r2SCAN predicts that a neutral titanium antisite on the molybdenum site (Ti(Mo)) in WTiMo2S8 [Imm2, no. 44] (24-atom cell) has a DOS near EF (about ±0.4 eV) of 0.468 states/eV per atom. PBEsol gives Sr2Sn2ZnCdSb4 [Cm, no. 8] a DOS near EF (about ±0.4 eV) of 0.196 states/eV per atom and a mixing energy relative to SrSnZnSb2 and SrSnCdSb2 in the Cmc21 structure of 3.097 meV atom⁻¹. PBEsol+D3(BJ) predicts that a germanium dopant on a gallium site (Ge(Ga)) (next to 3 As and 1 Te) in Ga5As3Te3 [Pmm2, no. 25] (1 in 15) has a DOS near EF (about ±0.4 eV) of 0.154 states/eV per atom. r2SCAN gives Co3AuN [Pm-3m, no. 221] a DOS near EF (about ±0.4 eV) of 0.599 states/eV per atom, a spin polarization P close to the Fermi level of -71.87 % and a maximum spin magnetic moment on a single atom of 1.697 Bohr magnetons. LDA predicts that a gold dopant on a magnesium site (Au(Mg)) (13-fold site) in Mg6RhAg [C2/m, no. 12] (1 in 24) has a DOS near EF (about ±0.4 eV) of 0.351 states/eV per atom. LDA predicts that Zr2AsN [P4/mmm, no. 123] has a DOS near EF (about ±0.4 eV) of 0.435 states/eV per atom and a frequency of the highest optical mode at Γ in the computed cell of 372.2 cm-1. TM predicts that Ta2WMo5 [Fmmm, no. 69] has a DOS near EF (about ±0.4 eV) of 0.486 states/eV per atom. r2SCAN gives FeSc2Ge2 [Immm] a DOS near EF (about ±0.4 eV) of 0.687 states/eV per atom, a spin polarization P close to the Fermi level of -23.34 % and a maximum spin magnetic moment on a single atom of 2.560 Bohr magnetons. AM05 gives the neutral germanium vacancy (V(Ge)) (next to 6 Pt and 2 Si) in Pt7PdGe2Si6 [Pm, no. 6] (32-atom cell) a DOS near EF (about ±0.4 eV) of 0.259 states/eV per atom. r2SCAN predicts that LaCuP [Cmcm, no. 63] has a DOS near EF (about ±0.4 eV) of 0.577 states/eV per atom. HSE03 predicts that the neutral hydrogen interstitial (H(i)) in TaW3N4 [Pmm2, no. 25] (32-atom cell) has a DOS near EF (about ±0.4 eV) of 0.349 states/eV per atom. r2SCAN+SOC gives Mo2Se3S [P-1, no. 2] a DOS near EF (about ±0.4 eV) of 0.276 states/eV per atom. TM predicts that a neutral Al-on-Ag antisite (next to 5 Ag, 5 Al and 2 Y) in YAg7Al5 [C2] (26-atom cell) has a DOS near EF (about ±0.4 eV) of 0.283 states/eV per atom. r2SCAN+SOC gives Pt6Cu5As [Immm, no. 71] a DOS near EF (about ±0.4 eV) of 0.445 states/eV per atom. HISS gives V4AuCuC2 [P-6m2, no. 187] a DOS near EF (about ±0.4 eV) of 0.487 states/eV per atom. LDA predicts that Nb substituting for Ti in Ti2Rh [I4/mmm] (2.78% Nb) has a DOS near EF (about ±0.4 eV) of 0.665 states/eV per atom. optPBE-vdW gives Ti5TaIr2 [P-4m2] a DOS near EF (about ±0.4 eV) of 1.206 states/eV per atom. AM05 predicts that the neutral molybdenum vacancy (V(Mo)) (next to 1 Mo and 7 Nb) in Nb4Mo5 [P-3m1, no. 164] (36-atom cell) has a DOS near EF (about ±0.4 eV) of 0.654 states/eV per atom. LDA gives Ti4Si5Ge3 [Cm, no. 8] (remark: doubtful: the average over energy may be far from the value at the Fermi level itself, and can even change the other way) a DOS near EF (about ±0.4 eV) of 0.319 states/eV per atom. r2SCAN gives a neutral Ru-on-Zn antisite in RuPdZnGa [F-43m] (32-atom cell) a DOS near EF (about ±0.4 eV) of 0.457 states/eV per atom. r2SCAN predicts that Al substituting for Ge (site 1 of 2) in ScGe2BiTe5 [R3m] (12.5% Al) has a DOS near EF (about ±0.4 eV) of 0.345 states/eV per atom. TPSS gives SrMg5 [P4/mmm, no. 123] (remark: doubtful) a DOS near EF (about ±0.4 eV) of 0.472 states/eV per atom. PBEsol predicts that La2Rh3Au [R-3m] has a DOS near EF (about ±0.4 eV) of 0.655 states/eV per atom. r2SCAN-L predicts that Cl substituting for C in Zr2C [C2/m] (1 in 12) has a DOS near EF (about ±0.4 eV) of 0.636 states/eV per atom.